Computed values

one-shot HSE06 on r²SCAN+rVV10 orbitals and geometries gives an isolated slab with 8 metal-atom layers built from bulk P21/c HfO<sub>2</sub> in the (011) orientation (2 H<sub>2</sub>O(ads) per side per cell, cell area 37 Å²) (remark: the same calculation in r2SCAN+rVV10 missed its lab check) a surface energy (mean of both faces, relative to the crystal and free H2O at 0 K) of 0.15 J/m2 and an energy change from the bare film (per H2O taken up, negative if favorable) of -1.701 eV.
one-shot HSE06 on r²SCAN+rVV10 orbitals and geometries predicts that a freestanding (101)-oriented ZrO<sub>2</sub> thin film 8 cation layers thick, cut from the ferroelectric orthorhombic Pca2_1 phase (polar c direction, ε<sub>∥</sub> = -1.5% (biaxial), each 36 Å² cell carrying 1 extra OH⁻ on its positive surface and 1 extra H⁺ on its negative surface) (remark: not checked against measurements) has a surface energy (mean of both faces, relative to the equally strained crystal and free H2O at 0 K) of 1.11 J/m2, an energy relative to the bulk monoclinic (P21/c) phase without strain and free H2O at 0 K of 388.7 meV per cation and an energy of the equally strained crystal that it was cut from relative to the bulk monoclinic (P21/c) phase without strain of 78.3 meV per cation.